Calculated properties

At the DFT-LDA level, a (0001)-cut slab of Rh (metallic rhodium) (≈13 Å thick, Rh → Ru substitution at the outermost Rh sites) shows an electronic density of states near the Fermi level (within about 0.2 eV) of 1.399 states/eV per atom.
At the r²SCAN level, the point defect Zr_Pt in MnP-type platinum monosilicide (x_Zr = 6.25%) shows an a-axis length of 5.627 Å, a unit-cell edge length b of 3.596 Å, a c of 6.047 Å, a mean dopant-site bond length (CN = 10) of 2.767 Å and a relative change in volume per atom of 1.426 %.
According to r²SCAN+rVV10, LiNbWO₆(100) surface [P-42₁m, no. 113] (d_slab = 7.0 Å) (remark: doubtful: it includes the strain energy of another functional's geometry) has a surface energy per unit area of 1.16 J/m².
At the r²SCAN+D3(BJ) level, the point defect In_Pt in 1T-platinum(IV) selenide (site fraction 1/9) shows a substitution energy E_sub of 0.18 eV.